With G0W0 from r2SCAN, with spin-orbit coupling where it matters, at 300 K, we obtain for Bi₂Mg₆Al₃SbTe₆ (P31m, no. 157) (start: r²SCAN, carriers: holes) a G0W0 hole density-of-states effective mass of 0.54 m₀.

With G0W0 from r2SCAN, with spin-orbit coupling where it matters, at 300 K, we obtain for alpha-PbO2-type GeO₂ (start: r²SCAN, carriers: holes) a G0W0 hole density-of-states effective mass of 3.91 m₀.

Calculations on Zr₃GeO₈ (I4̄2m, no. 121) with G0W0 from r2SCAN, with spin-orbit coupling where it matters, at 300 K yield a G0W0 hole density-of-states effective mass of 3.63 m₀.

Calculations on In₃AlP₄ (P4̄3m, no. 215) with G0W0 from r2SCAN, with spin-orbit coupling where it matters, at 300 K yield a G0W0 hole density-of-states effective mass of 1.31 m₀.

Calculations on 3R-WS₂ with G0W0 from r2SCAN, with spin-orbit coupling where it matters, at 300 K yield a G0W0 hole density-of-states effective mass of 0.67 m₀.

With G0W0 from r2SCAN, with spin-orbit coupling where it matters, at 300 K, we obtain for HfO₂ (Pmn2₁, no. 31) a G0W0 hole density-of-states effective mass of 4.47 m₀.

With G0W0 from r2SCAN, with spin-orbit coupling where it matters, at 300 K, we obtain for ZnSiAs₂ (I2₁2₁2₁, no. 24) (start: r²SCAN, carriers: holes) a G0W0 hole density-of-states effective mass of 0.38 m₀.

With G0W0 from r2SCAN, with spin-orbit coupling where it matters, at 300 K, we obtain for HfGe₃O₈ (C2/m, no. 12) (start: r²SCAN, carriers: holes) a G0W0 hole density-of-states effective mass of 1.77 m₀.